Calculated properties

Task: estimate the DFT-PBEsol result for LiBaP [P-6m2].
Answer: computed Eg (direct) 0.562 eV